interstitial H in amorphous In-Ga-Zn oxide (In:Ga:Zn = 2:3:1) was studied in HISS (remark: a learned potential made the glass; leaves out levels buried in the valence band), where its scatter (standard deviation) over sites of the occupied Kohn-Sham level of H, q = -1 equals 0.24 eV.

Within HISS, interstitial H in amorphous In-Zn-O with an In/Zn atomic ratio of 2/1 (remark: a learned potential made the glass; leaves out levels buried in the valence band; some of its traps are shallow in r2SCAN, and may ionise in a larger cell) is found to have a scatter (standard deviation) over sites of the occupied Kohn-Sham level of H, q = -1 of 0.28 eV.

hydrogen interstitial (H_i) in a-In-Ga-Zn-O with In:Ga:Zn = 4:1:1 was studied in HSE06 (relaxed in HSE06) (remark: a learned potential made the glass; probably too shallow; leaves out levels buried in the valence band), where its scatter (standard deviation) over sites of the occupied Kohn-Sham level of H, q = -1 equals 0.12 eV.

hydrogen interstitial (H_i) in a-In-Ga-Zn-O with In:Ga:Zn = 1:1:4 was studied in HISS (remark: a learned potential made the glass; leaves out levels buried in the valence band), where its scatter (standard deviation) over sites of the occupied Kohn-Sham level of H, q = -1 equals 0.22 eV.

Within HSE06 (relaxed in HSE06), interstitial hydrogen in amorphous InGaZnO₄ quenched at 270 K/ps (remark: a learned potential made the glass; probably too shallow; leaves out levels buried in the valence band) is found to have a scatter (standard deviation) over sites of the occupied Kohn-Sham level of H, q = -1 of 0.20 eV.

interstitial H in amorphous Ga-Zn-O with an Ga/Zn atomic ratio of 1/2 was studied in DD-PBE0 (remark: a learned potential made the glass; leaves out levels buried in the valence band), where its scatter (standard deviation) over sites of the occupied Kohn-Sham level of H, q = -1 equals 0.27 eV.

hydrogen interstitial (H_i) in a-In-Ga-Zn-O with In:Ga:Zn = 2:1:3 was studied in DFT-HSE06 (remark: a learned potential made the glass; probably too shallow; leaves out levels buried in the valence band), where its scatter (standard deviation) over sites of the occupied Kohn-Sham level of H, q = -1 equals 0.21 eV.

Within DFT-HSE06, hydrogen interstitial (H_i) in a-In-Ga-Zn-O with In:Ga:Zn = 2:1:2 (remark: a learned potential made the glass; probably too shallow; leaves out levels buried in the valence band) is found to have a scatter (standard deviation) over sites of the occupied Kohn-Sham level of H, q = -1 of 0.21 eV.